Calculated properties

Calculations on LaGaAl (space group P6₃/mmc) with PET-OMat-S (machine-learned potential) yield a polycrystalline shear modulus in the Voigt-Reuss-Hill approximation of 48.59 GPa, a modulus of elasticity (Hill average) of 115.9 GPa, an elastic stiffness c11 of 141.8 GPa, an elastic stiffness c12 of 35.79 GPa, an elastic stiffness c13 of 35.44 GPa and an elastic stiffness c33 of 85.08 GPa.
Calculations on Fr₂Ga₂Sb₂O (space group C2/m) with DFT (PBEsol) yield a polycrystalline shear modulus in the Voigt-Reuss-Hill approximation of 15.69 GPa, a modulus of elasticity (Hill average) of 39.01 GPa, a ν_VRH of 0.243, a longitudinal acoustic velocity (polycrystalline average) of 2.660 km s⁻¹ and an isotropic aggregate V_S of 1.550 km s⁻¹.
Calculations on Nb₂Ti₃Mn (space group R-3m) with HSE06 hybrid DFT yield a polycrystalline shear modulus in the Voigt-Reuss-Hill approximation of 80.36 GPa, a modulus of elasticity (Hill average) of 207.3 GPa, an elastic stiffness c11 of 271.0 GPa, an elastic stiffness c12 of 80.78 GPa, an elastic stiffness c13 of 124.3 GPa and an elastic stiffness c33 of 288.6 GPa.
With PET-MAD-S 1.6 (machine-learned potential), we obtain for BeZn₅S₄Te₂ (space group P3m1) a polycrystalline shear modulus in the Voigt-Reuss-Hill approximation of 33.26 GPa, a modulus of elasticity (Hill average) of 85.33 GPa, an elastic stiffness c11 of 111.8 GPa, an elastic stiffness c12 of 46.20 GPa, an elastic stiffness c13 of 36.16 GPa and an elastic stiffness c33 of 128.8 GPa.